Pb3InSe3Br(310) slab (space group Pm-3m, #221) | r2SCAN+rVV10 | surface energy: 0.28 J/m²
K2Sr3Si8(100) slab (space group P-43m, #215) | r2SCAN meta-GGA | surface energy: 0.15 J/m²